Calculated properties

Be3Nb [R-3m, no. 166], Hf_Nb center (16-fold site), 1 in 12 | LAK (remark: doubtful: it includes the strain energy of another functional's geometry) | energy of substitution: 0.49 eV
CSnY3 [R-3m, no. 166], S_C center, 1 in 7 | PBEsol | energy of substitution: -1.80 eV
Y6FeIn2 [P-62m], Ga substituting for In, 1 in 6 | r2SCAN+rVV10 | energy of substitution: 0.06 eV
rhombohedral bismuth telluride [R-3m, no. 166], Sb_Te center (3-fold site), 1 in 21 | LDA (remark: doubtful: it includes the strain energy of another functional's geometry) | energy of substitution: 0.72 eV
BeCdSn2As4 [I-4], Bi substituting for Sn (site 2 of 2), 1 in 8 | r²SCAN | energy of substitution: 1.32 eV
YAlCO [R-3m], N substituting for C, 1 in 8 | r2SCAN+D3(BJ) (remark: doubtful) | energy of substitution: -1.86 eV
Al3CuY2 [P3m1, no. 156], Ag_Cu center, 1 in 4 | HSE06 (remark: doubtful: it includes the strain energy of another functional's geometry) | energy of substitution: 0.01 eV
CoCuTi2 [P4mm, no. 99], Sc_Ti center (next to 2 Co, 4 Cu and 8 Ti), 1 in 16 | r²SCAN | energy of substitution: 0.24 eV